Crystal, System, Method, Remark, Mean ICOHP of the intact back bonds to Au before the modification (surface Au bonded to 1 Cl of the added atoms) [eV], Mean ICOHP of the intact back bonds to Au after the modification (surface Au bonded to 1 Cl of the added atoms) [eV]
"initially bare Au(111), after adsorbing 1.1 Cl per nm²", 0.87 nm² cell, r2SCAN+rVV10, from a provisional projection, -0.68, -0.63